Simulation summary

| crystal | space group | method | result |
|---|---|---|---|
| BaAgPuO<sub>5</sub> (barium silver plutonium oxide) | C2/c | HSE06 hybrid DFT | theoretical least direct gap 2.27 eV |
| K2MgCoF6 | P4/mmm | r²SCAN+U | volume 13.0 Å³ per atom |
| ordered FrBr<sub>0.25</sub>Cl<sub>0.75</sub> | Cmmm | r²SCAN+rVV10 | theoretical band gap 4.55 eV |
| In2Se | P-3m1 | r²SCAN+rVV10 | elastic constant (C11) 58.9 GPa; elastic constant (C12) 11.8 GPa; elastic constant (C13) 32.6 GPa; elastic constant (C33) 61.3 GPa; elastic constant (C44) 28.3 GPa; elastic constant (C14) -16.8 GPa |
| KDyS<sub>2</sub> (potassium dysprosium sulfide) | R-3m | r²SCAN+rVV10 | mean Bader charge (K) 0.80 e; mean Bader charge (Dy) 1.97 e; mean Bader charge (S) -1.38 e |
| Sc6VBi2 | P-62m | r2SCAN meta-GGA | elastic constant (C11) 124 GPa; elastic constant (C12) 37.6 GPa; elastic constant (C13) 43.8 GPa; elastic constant (C33) 97.5 GPa; elastic constant (C44) 51.0 GPa |
| intermetallic Mg<sub>3</sub>In<sub>4</sub>Ga<sub>2</sub> | C2/c | r2SCAN meta-GGA | plasma frequency 5.43 eV; rms Fermi velocity 8.14 ×10⁵ m/s; resistivity times mean free path 14.6 ×10⁻¹⁶ Ω m²; lowest plasma frequency 4.74 eV; highest plasma frequency 6.08 eV; resistivity times mean free path along best axis 12.2 ×10⁻¹⁶ Ω m² |
| intermetallic MgMoSn<sub>4</sub> | I4/mcm | r2SCAN meta-GGA | permittivity at 633 nm (ε1) 18; permittivity at 633 nm (ε2) 19 |
| Ba3Ag2In | Cmmm | r2SCAN meta-GGA | electrons per atom (filled shells, Ba 5p) 6.0; band centre from the Fermi level (filled shells, Ba 5p) -14.25 eV; electrons per atom (filled shells, Ag 4d) 9.9; band centre from the Fermi level (filled shells, Ag 4d) -4.74 eV; electrons per atom (filled shells, In 5s) 1.7; band centre from the Fermi level (filled shells, In 5s) -5.00 eV |
| Ba2AgAu3 | Fmmm | r2SCAN meta-GGA | states at the Fermi level per eV per atom of its element (Ba 5d) 0.39; states at the Fermi level per eV per atom of its element (Ag 4d) 0.022; states at the Fermi level per eV per atom of its element (Au 5d) 0.034 |
| MgPd<sub>6</sub>Sb (magnesium palladium antimonide) | P4/mmm | r2SCAN meta-GGA | states at the Fermi level per eV per atom of its element (Pd 4d) 0.53; states at the Fermi level per eV per atom of its element (Sb 5s) 0.022; states at the Fermi level per eV per atom of its element (Sb 5p) 0.27 |
| intermetallic FeSn<sub>3</sub> | Cmce | r2SCAN meta-GGA | resistivity times mean free path along worst axis 23.6 ×10⁻¹⁶ Ω m²; spin polarisation of current 74 % |
| intermetallic LaNi<sub>4</sub>Zn | Cmmm | r2SCAN meta-GGA | unscreened plasma energy of free electrons 4.16 eV; least unscreened plasma energy over polarisations 3.93 eV; lowest plasmon 12.51 eV; plasmonic quality −ε1/ε2 at 633 nm 0.30; sunlight absorbed by an opaque piece 37 %; daylight through a 10 nm film 22 % |
| Sr<sub>3</sub>In<sub>2</sub>(PO<sub>4</sub>)<sub>4</sub> | P2<sub>1</sub>/c | HSE06 hybrid DFT | theoretical band gap 5.90 eV |
| Ag<sub>2</sub>AuAsSe<sub>4</sub> | I-4 | r²SCAN+rVV10 | wavelength (dip in reflectance) 740 nm; reflectance (dip in reflectance) 24 % |
| Hf<sub>2</sub>Rh<sub>5</sub>AlB<sub>2</sub> (hafnium rhodium aluminum boride) | P4/mbm | r2SCAN meta-GGA | states at the Fermi level per eV per atom of its element (Hf 5d) 0.62; states at the Fermi level per eV per atom of its element (Rh 4d) 0.38; states at the Fermi level per eV per atom of its element (Al 3p) 0.14; states at the Fermi level per eV per atom of its element (B 2p) 0.15 |